compound, symmetry, system, experiment, theory, remark, result
diamond cubic Si, Fd-3m, "Pt on Si's site next to S on Si's site, charge -1, spin 1/2, about Cs symmetry, nucleus: Si with 3 Si at 2.34 to 2.52 Å, 1 S at 2.66 Å and 1 Pt at 2.79 Å, 2.79 Å from the atom with the most spin", -, PBEsol on HSE06 geometries, this charge is never the stable one, site spin magnetisation (Voronoi-cell integration) 0.010 electrons
individual tungsten adatom on a two-monolayer pseudomorphic platinum film on Ru(0001), -, -, -, r2SCAN+rVV10, the added element's arrangement is assumed, "adatom–Pt bond length (shortest) at the lowest-barrier diffusion transition state 2.32 Å; adatom height at the transition state of the easiest hop, relative to the clean surface's outermost atom 1.70 Å; Bader partial charge at the lowest-barrier hop's transition state 1.07 e; absolute Hirshfeld spin moment of the adatom at the saddle point of the easiest hop 0.51 μ_B"
α-GaN, -, "Be_Ga–Fe_Ga, charge -1, spin 5/2, about C1 symmetry, nucleus: Ga with 4 N at 1.93 to 1.96 Å, 3.22 Å from the atom with the most spin", -, DD-PBE0 on HSE06 geometries, -, C_Q(⁶⁹Ga) -3.12 MHz; site spin magnetisation (Voronoi-cell integration) 0.010 electrons
bixbyite In2O3, Ia-3, "point defect Co_In, at the In site with 6 O neighbors (average distance 2.18 Å), spin moment 1 μB in the +1 charge state and 2 μB in the 0 charge state, with the 0 charge state in a metastable structure", -, HSE, "a lower electronic state was found; such barriers missed their lab check, and real ones can be far lower", "Marcus-theory energy barrier to electron capture, initial charge +1 0.05 eV"
monoclinic ZrO2, P21/c, "Os on Zr's site, charge +3, spin 1/2, about C1 symmetry, nucleus: O with 1 Os at 2.11 Å, 3 Zr at 2.22 to 2.35 Å and 2 O at 2.34 to 2.39 Å, 2.11 Å from the atom with the most spin", -, r2SCAN on HSE06 geometries, -, e²qQ/h for ¹⁷O -6.08 MHz; site spin magnetisation (Voronoi-cell integration) 0.002 electrons
amorphous ternary oxide containing indium and gallium in a mole ratio of 1 to 2, -, "O atom (bonded to 1 In and 3 Ga at 1.90 to 2.59 Å), quenched, defect-free, sample ID 3", -, HSE06 on r2SCAN geometries, such values missed their lab check; a learned potential made the glass, ¹⁷O quadrupole coupling constant (C_Q) 4.05 MHz
adsorbate-free Co (0001) facet, -, "surface Co atom (bonded to 9 Co, and to Cl of the adsorbate; level with the adsorbate-free surface's top heavy atom; one of 6 alike) beside reacted GaCl3 (split into ClGa (on Co) and 2 × Cl (on Co)), surface coverage 1.19 nm⁻²", -, PBEsol ΔSCF on r2SCAN+rVV10 geometries, "its lab check passed, but had no case like this; its calibration, in a metal, may not carry over; other products may be lower; about the mean of a spin-split line", Co 2p3/2 core-level binding energy relative to E_F (calibrated against one experimental peak) 778.10 eV
"aqueous conversion of [Bi(C5H7O2)(OH)(H2O)2]⁺ (roughly square pyramidal, singlet, ligand bound by 2 carbonyl O) to [Bi(C5H7O2)(OH)(H2O)]⁺ (seesaw, singlet, ligand bound by 2 carbonyl O)", -, "balanced by liquid water; ligand, in any protonation state: acetylacetonate", -, r2SCAN-D4/SMD//B3LYP-D4 with no outer waters, not checked against measurements, change in standard Gibbs free energy at 25 °C 0.3 kJ/mol
w-AlN, -, "point defect Pd_Al, charge +1, spin 1, about C3v symmetry, nucleus: N with 3 Al at 1.88 to 1.91 Å and 1 Pd at 2.04 Å, 2.04 Å from the atom with the most spin, mean of 3 alike", -, PBEsol on HSE06 geometries, -, a_iso(¹⁴N) 6.87 MHz; dipolar hyperfine coupling T of ¹⁴N (A∥ = A_iso + 2T) 5.44 MHz; ¹⁴N nuclear quadrupole coupling constant 2.85 MHz; site spin magnetisation (Voronoi-cell integration) 0.303 electrons
non-crystalline Ta2O5 carrying 4.7 OH per nm² of surface, -, "Mo atom (bonded to 2 O and 2 Cl, and to 2 O of the surface) of intact adsorbed MoO2Cl2, surface coverage 0.79 nm⁻²", -, r2SCAN on r2SCAN+rVV10 geometries, "one small patch, and a learned potential made the glass; the surface is metastable, as it has a lower form; less sure, as electrons probably drifted into a level that the hole pulls down", "Bader charge of Mo with the core hole (hole charge included) 2.29 e; screening electrons gained by the adsorbate with the core hole (Bader count, which overstates charge transfer) 0.45"
Pd2Si, P-62m, -, formation enthalpy = -240 kJ/mol (298 K), RPBE on r2SCAN geometries, -, formation energy per atom -0.66 eV per atom
SiFI3 on Si-terminated HfSi(210) (b < c < a setting), -, -, -, rev-vdW-DF2, "this method missed its lab check; an adsorbate has partly split; some starts fell apart, so it may be short-lived", "E_ad (negative = bound) -2.74 eV; reaction energy of formation from gaseous HF, SiH4, HI and H2 -5.91 eV"
TiC, Fm-3m, F trapped at a vacancy of C, -, PBEsol on rescaled r2SCAN geometries, not checked against measurements, base-10 logarithm of the number of vacancies per host atom needed to bind half of the fluorine atoms at 100 °C -43.8; base-10 logarithm of the number of vacancies per host atom needed to bind half of the fluorine atoms at 400 °C -24.0; base-10 logarithm of the number of vacancies per host atom needed to bind half of the fluorine atoms at 800 °C -14.9
shorted MFM stack of HfN(110)/o-Hf0.5Zr0.5O2(001) (Pca21)/HfN(110), -, "cation-ordered monodomain film of 8 cation layers, rocksalt HfN electrodes strained to the film lattice, sharp interfaces, P relative to cubic fluorite", -, RPBE on r2SCAN+rVV10 geometries, not checked against measurements; the electrode is strained by up to 5.1%; a band edge may be pinned at the Fermi level, out-of-plane internal field E_int in the film (positive if parallel to the polarization) -2.8 MV/cm
HCOOH(ads) → CHOH(ads) + O(ads) on Rh(211) at a CO precoverage of 9.4 nm⁻², -, cell cross-section 1.07 nm^2, -, harmonic transition-state theory on RPBE//rev-vdW-DF2, "the barrier may be too high, as the path starts above the reactants' lowest state; the reactant is unbound in this method, so this means little", log10(k_f/s⁻¹) at 200 °C -16.9; log10(k_f/s⁻¹) at 300 °C -11.9; log10(k_f/s⁻¹) at 400 °C -8.4
amorphous ternary oxide containing indium and gallium in a mole ratio of 1 to 5, -, "Ga atom (bonded to 4 O at 1.81 to 1.92 Å), quenched, defect-free, sample ID 3", -, HSE06 on r2SCAN geometries, such values missed their lab check; a learned potential made the glass, ⁷¹Ga C_Q -19.3 MHz